{"compound": "Cu(acac) adsorbed on Al-terminated θ-CuAl2(001) precovered with 10.9 O per nm²", "system": "1.83 nm² cell, acac: acetylacetonate", "method": "rev-vdW-DF2", "remark": "the surface itself rearranges; a bond is so stretched that an adsorbate may be little more than its pieces; the layer rearranges into a higher form than its reference, and a lower one may exist; an adsorbed state may be short-lived; the layer has a lower arrangement that the search missed", "minimum adsorbate–surface Cu–Al distance [Å]": 2.37, "nearest-neighbour distance from adsorbate Cu to surface Cu [Å]": 2.50, "minimum adsorbate–surface C–Al distance [Å]": 2.04, "minimum adsorbate–surface O–Al distance [Å]": 1.78, "longest carbon-carbon bond length in the adsorbate [Å]": 1.53, "d_max(C-O) within the adsorbate [Å]": 1.51}